Simulation summary

Within CCSD(T)//ωB97X-D3(BJ), the ligand redistribution SiHCl3(g) + SiH(CH3)3(g) → SiH2Cl2(g) + SiCl(CH3)3(g) (remark: not checked against measurements) is found to have an activation enthalpy at 298 K (from separated reactants, singlet path) of 166.7 kJ/mol. Within r²SCAN+rVV10, wurtzite GaN co-doped with Li (8.33% of cation sites) and Nb (8.33% of cation sites) (zero pressure, one Ga40Li4Nb4N48 SQS) is found to have a density of 5.766 g/cm³, an effective polar phonon frequency (perpendicular to c) of 518 cm-1 and an effective polar phonon frequency (along c) of 404 cm-1. Within ωB97M-V//PBE0-D3(BJ), the gas-phase reaction MoHBr5 → MoBr4 + HBr (remark: not checked against measurements; unsure, as CCSD(T) disagrees) is found to have a reaction enthalpy at 298 K of -132.8 kJ/mol, a Gibbs energy of reaction at 298 K and 1 bar of -175 kJ/mol, a Gibbs energy of reaction at 500 K and 1 bar of -204 kJ/mol and a Gibbs energy of reaction at 700 K and 1 bar of -231 kJ/mol. Cl at an interstitial site in amorphous In-Ga-Zn oxide (In:Ga:Zn = 10:1:1 at. ratio) (site where it sits as a chloride ion in charge state -1, Cl bonded to two In atoms at 2.48 and 2.51 Å, EF at the CBM, relative to ½Cl2) was studied in HSE06 (relaxed in HSE06) (remark: a learned potential made the glass; not checked against measurements; one site in one model; includes a lasting rearrangement of the glass), where its formation energy (charge -1) equals -0.92 eV. Within transition-state theory on r²SCAN+rVV10, the reaction MoO2Br2 → MoOBr2* + O* at a full inhibitor layer of acetylacetone (enol) (bound by Hacac → C5H7O2* + ½ H2; 3.3 per nm²) on Mo(110) (clean surface) (in-plane cell area 1.54 nm², pressure of the gas 10 Pa) (remark: not checked against measurements; from a constrained structure, not a true saddle; the adsorbed precursor is ionized, so this holds only at about one per cell; the product can fall back, so it assumes a further step that takes 1 s; the top may be a constrained point on the way into the layer; with estimated vibrations) is found to have a log10 of the net rate per site in s⁻¹, ignoring competing reactions (250 °C) of 1.4, a log10 of the net rate per site in s⁻¹, ignoring competing reactions (400 °C) of -1.8 and a log10 of the net rate per site in s⁻¹, ignoring competing reactions (550 °C) of -4.1. Au on Cu's site at the top of the slip by 1/6[11-2] on (111) in Cu (space group Fm-3m) was studied in PBEsol on r²SCAN geometries (remark: not checked against measurements), where its segregation energy (on the site nearest the fault plane, negative if bound) equals -0.068 eV. A surface Rh atom (bonded to 9 Rh, and to B of the adsorbate; level with the adsorbate-free surface's top heavy atom; one of 2 alike) beside reacted BCl3 (split into BCl2 (on Rh) and Cl (on Rh)) on bare Rh(111) slab (surface coverage 1.01 nm⁻²) was studied in RPBE ΔSCF on r²SCAN+rVV10 geometries (remark: its lab check passed, but had no case like this; other products may be lower), where its core-level Rh 3d5/2 binding energy (from the Fermi level, calibrated to one measured line) equals 306.85 eV and its core-level Rh 3d5/2 binding-energy shift (relative to the substrate's own line) equals -0.37 eV. Within harmonic transition-state theory on optB88-vdW//rev-vdW-DF2, the Langmuir–Hinshelwood step CuCl(ad) + Al(CH3CH(CH2)CH3)3(ad) → Cu(ad) + Al(CH3CH(CH2)CH3)3Cl(ad) on Al-terminated θ-CuAl2(001) (remark: the same calculation in rev-vdW-DF2 missed its lab check on barriers; only an estimate, as no saddle converged; further bonds break past the saddle) is found to have a log10 of the forward rate constant in s⁻¹ (200 °C, per site at unit coverages) of 0.5, a log10 of the forward rate constant in s⁻¹ (300 °C, per site at unit coverages) of 2.4 and a log10 of the forward rate constant in s⁻¹ (400 °C, per site at unit coverages) of 3.7. a single Ru adatom at an Mn-decorated B step of Ru(0001) (triangular microfacet, Mn in every third edge site) was studied in transition-state theory on PBEsol (remark: the same calculation in r2SCAN+rVV10 missed its lab check on barriers; functionals disagree on its spin; the added element's arrangement is assumed), where its rate per path of hopping along the step's foot (25 °C) equals 110 s⁻¹, its rate per path of hopping along the step's foot (100 °C) equals 12000 s⁻¹, its rate per path of hopping along the step's foot (250 °C) equals 2.5e+06 s⁻¹ and its rate per path of hopping along the step's foot (400 °C) equals 4.7e+07 s⁻¹. The reaction SiH4(g) → SiH3* + H* (dissociative adsorption) at the two atoms of one dimer (bare Ge and bare Ge) on clean Si0.5Ge0.5(001)-(2×1) at the in-plane lattice constant of Si (−2.0% strain) (surface cell area 2.36 nm²) was studied in transition-state theory on rev-vdW-DF2//r²SCAN+rVV10 (remark: r2SCAN+rVV10 missed its lab check on barriers; one random arrangement of the alloy), where its log10 of the rate of crossing the barrier in s⁻¹ (from the gas at 1 Torr, per free site, 400 °C) equals -0.6, its log10 of the rate of crossing the barrier in s⁻¹ (from the gas at 1 Torr, per free site, 600 °C) equals 0.3, its log10 of the rate of crossing the barrier in s⁻¹ (from the gas at 1 Torr, per free site, 800 °C) equals 0.9, its log10 of the rate of crossing the barrier in s⁻¹ (from the gas at 1 Torr, per free site, 1000 °C) equals 1.4, its log10 of the rate constant of crossing the barrier in s⁻¹ (from the adsorbed state, 400 °C) equals 6.6 and its log10 of the rate constant of crossing the barrier in s⁻¹ (from the adsorbed state, 600 °C) equals 7.8. Within ωB97X-D3(BJ), gaseous SiF3(OtBu)⁻ (doublet, in loosely held pieces, anion of: (tert-butoxy)trifluorosilane) is found to have a shortest Si-F distance of 1.625 Å and a Si-O distance of 1.537 Å. Within PBEsol on HSE06 geometries, a vacancy of Si in Si2N2O (space group Cmc21) (charge +1, spin 1/2, about C1 symmetry, nucleus: O with 1 Si at 1.64 Å, with the most spin) (remark: the state is in doubt) is found to have an isotropic ¹⁷O hyperfine coupling a of -17.1 MHz, an axial ¹⁷O hyperfine coupling b (A∥ = a + 2b) of -93.3 MHz, a quadrupole coupling eQVzz/h of ¹⁷O of -9.72 MHz and a net spin on the atom (in its Voronoi cell) of 0.634 electrons.